Calculated properties

According to optB88-vdW on rev-vdW-DF2 geometries, an ordered monolayer of the amine C18H39N (R-NH2 → RNH2*, R = octadecyl) on bare Cu(110) (4.46 molecules per nm², 2 per cell) (remark: not checked against measurements; noisy by about 0.05 eV) has a work function Φ of the uncoated substrate of 4.74 eV.
According to optB88-vdW on rev-vdW-DF2 geometries, an ordered monolayer of the carboxylic acid C8H8O2 (R-COOH → RCOO* + ½ H2, R = benzyl) on bare Rh(111) surface (3.22 molecules per nm², 1 per cell) (remark: not checked against measurements; noisy by about 0.05 eV) has a work function Φ of the uncoated substrate of 5.46 eV.
According to optB88-vdW on rev-vdW-DF2 geometries, an ordered monolayer of the carboxylic acid C7H5F9O2 (R-COOH → RCOO* + ½ H2, R = 1H,1H,2H,2H-perfluorohexyl) on bare Ni(111) (2.75 molecules per nm², 1 per cell) (remark: not checked against measurements; noisy by about 0.05 eV) has a work function Φ of the uncoated substrate of 5.38 eV.
At the optB88-vdW on rev-vdW-DF2 geometries level, an ordered monolayer of the amine C12H27N (R-NH2 → RNH2*, R = dodecyl) on bare WC(0001), ending in W (4.55 molecules per nm², 1 per cell) (remark: not checked against measurements; noisy by about 0.05 eV) shows a work function Φ of the uncoated substrate of 5.07 eV.
According to r2SCAN+rVV10 on rev-vdW-DF2 geometries, an ordered monolayer of the sulfonic acid C6H6O3S (R-SO3H → RSO3* + ½ H2, R = phenyl) on bare Pt(111) surface (3.75 molecules per nm², 1 per cell) (remark: not checked against measurements) has a work function Φ of the uncoated substrate of 5.85 eV.
At the BEEF-vdW on rev-vdW-DF2 geometries level, an ordered monolayer of the phosphonic acid C6H6F9O3P (R-PO(OH)2 → RPO3H* + ½ H2, R = 1H,1H,2H,2H-perfluorohexyl) on bare Ir(111) surface (2.62 molecules per nm², 1 per cell) (remark: not checked against measurements) shows a work function Φ of the uncoated substrate of 5.72 eV.
According to BEEF-vdW on rev-vdW-DF2 geometries, an ordered monolayer of the sulfonic acid C6H6O3S (R-SO3H → RSO3* + H*, R = phenyl, H* on a surface anion) on clean RuO₂(110) (5.1 molecules per nm², 2 per cell) (remark: not checked against measurements; r2SCAN+rVV10's magnetism here may be an artefact) has a work function Φ of the uncoated substrate of 5.78 eV.
At the BEEF-vdW on rev-vdW-DF2 geometries level, an ordered monolayer of the phosphonic acid C6H7O3P (R-PO(OH)2 → RPO3* + H2, R = phenyl) on bare NiAl(110) (3.46 molecules per nm², 2 per cell) (remark: not checked against measurements) shows a work function Φ of the uncoated substrate of 4.91 eV.
According to optB88-vdW on rev-vdW-DF2 geometries, an ordered monolayer of the thiol C11H25NS (R-SH → RS* + ½ H2, R = 11-aminoundecyl) on bare TiN(100) (3.74 molecules per nm², 1 per cell) (remark: not checked against measurements; noisy by about 0.05 eV) has a work function Φ of the uncoated substrate of 3.20 eV.
At the optB88-vdW on rev-vdW-DF2 geometries level, an ordered monolayer of the alkyne C20H38 (R-C≡CH → RCC* + ½ H2, R = octadecyl) on bare Co(0001) surface (3.81 molecules per nm², 1 per cell) (remark: not checked against measurements; noisy by about 0.05 eV) shows a work function Φ of the uncoated substrate of 5.24 eV.
According to rev-vdW-DF2, an ordered monolayer of the thiol C11H25NS (R-SH → RS* + ½ H2, R = 11-aminoundecyl) on bare Ag(111) (3.97 molecules per nm², 2 per cell) (remark: not checked against measurements) has a work function Φ of the uncoated substrate of 4.80 eV.
At the r2SCAN+rVV10 on rev-vdW-DF2 geometries level, an ordered monolayer of the phosphonic acid C10H6F17O3P (R-PO(OH)2 → RPO3* + H2, R = 1H,1H,2H,2H-perfluorodecyl) on bare Al(111) (2.9 molecules per nm², 1 per cell) (remark: not checked against measurements) shows a work function Φ of the uncoated substrate of 4.13 eV.